{"compound": "SrPd5", "space_group": "P6/mmm, hexagonal", "method": "RPBE", "lattice constant a [Å]": 5.5214, "lattice constant c [Å]": 4.4823, "measured": "a = 5.411, c = 4.416 Å (Cu5Ca type, X-ray diffraction)"}